| Compound | System | Functional | I–C distance to the 3 nearest C neighbors [Å] | I–C stretching force constant for the 3 nearest C neighbors [eV/Å²] | Interatomic distance r(I–C) to the 4th closest C atom [Å] | Spring constant along the line from iodine to the 4th closest carbon atom [eV/Å²] |
|---|---|---|---|---|---|---|
| diamond (C) | substitutional I, charge +1 | DFT (r2SCAN) | 1.93 | 21.9 | 1.99 | 17.4 |